| Formula | Symmetry | System | Functional | Electron effective mass [m0] |
|---|---|---|---|---|
| tetragonal Ba3GeS4 | P4/mmm | lattice parameters set to Ba3SnS4 values | r2SCAN | 0.29 |